{"compound": "CsK2AsO4", "space_group": "I-42m", "system": "-0.5% uniaxial strain along [110]", "method": "PBEsol", "strain energy per atom [meV atom⁻¹]": 0.026, "uniaxial stress (tension positive) [GPa]": -0.068}
{"compound": "Mg3Lu4Al", "space_group": "P4/mmm", "system": "+2.4% biaxial strain in the (001) plane, other dimensions held", "method": "PET-OMat-S (machine-learned potential)", "strain energy per atom [meV atom⁻¹]": 8.796, "average in-plane normal stress (+ tensile, − compressive) [GPa]": 2.270}
{"compound": "AuAgS4", "space_group": "P2/c", "system": "+3% biaxial strain in the (001) plane, other dimensions held", "method": "PET-OMat-S (machine-learned potential)", "strain energy per atom [meV atom⁻¹]": 8.053, "average in-plane normal stress (+ tensile, − compressive) [GPa]": 1.830}
{"compound": "Ti2Si2O7", "space_group": "C2/m", "system": "+2.25% uniaxial strain along [010]", "method": "MACE-MPA-0 (machine-learned potential)", "strain energy per atom [meV atom⁻¹]": 1.849, "uniaxial stress (tension positive) [GPa]": 2.436}
{"compound": "NiPtAu2Ag4", "space_group": "Pm", "system": "+1.5% biaxial strain in the (001) plane", "method": "EAM (force field)", "strain energy per atom [meV atom⁻¹]": 4.552, "average in-plane normal stress (+ tensile, − compressive) [GPa]": 2.920}
{"compound": "Cd4Zn2S3Te3", "space_group": "Cm", "system": "+1% biaxial strain in the (001) plane, other dimensions held", "method": "PET-OMat-S (machine-learned potential)", "strain energy per atom [meV atom⁻¹]": 1.881, "average in-plane normal stress (+ tensile, − compressive) [GPa]": 1.021}
{"compound": "B8 BaO", "system": "-2% biaxial strain in the (10-10) plane", "method": "r²SCAN", "strain energy per atom [meV atom⁻¹]": 7.536, "average in-plane normal stress (+ tensile, − compressive) [GPa]": -2.784}
{"compound": "orthorhombic perovskite SrZrO3", "space_group": "Pnma", "system": "+2% biaxial strain in the (100) plane", "method": "r²SCAN", "strain energy per atom [meV atom⁻¹]": 10.04, "average in-plane normal stress (+ tensile, − compressive) [GPa]": 5.607}
{"compound": "Ta4Pt5Pd", "space_group": "P4/mmm", "system": "+3% uniaxial strain along [100]", "method": "r2SCAN+rVV10", "remark": "doubtful", "strain energy per atom [meV atom⁻¹]": 12.79}
{"compound": "Cu2CdGeTe4", "space_group": "I-42m", "system": "-1% uniaxial strain along [001]", "method": "GAM", "strain energy per atom [meV atom⁻¹]": 0.364, "uniaxial stress (tension positive) [GPa]": -0.310}
{"compound": "PdAl2", "space_group": "Fm-3m", "system": "-1% biaxial strain in the (110) plane", "method": "MEAM (force field)", "strain energy per atom [meV atom⁻¹]": 1.166, "average in-plane normal stress (+ tensile, − compressive) [GPa]": -1.235}
{"compound": "In4N3P", "space_group": "Cm", "system": "+2.4% biaxial strain in the (001) plane, other dimensions held", "method": "PBEsol", "strain energy per atom [meV atom⁻¹]": 13.67, "average in-plane normal stress (+ tensile, − compressive) [GPa]": 5.274}